crystal & symmetry & method & remark & mixing enthalpy with respect to P-1 ScGaNb2O8 and P-1 AlGaNb2O8 [meV/atom] \\
\hline
ScAlGa2Nb4O16 & P1 & HSE06 & doubtful: it includes the strain energy of another functional's geometry & 6.188 \\